Calculations on nitrogen at an interstitial site in β-gallium oxide in No. 12 with DD-RSH-CAM (remark: the guest may have taken a host atom's site) yield a shortest N–Ga separation, defect charge -3 of 1.81 Å.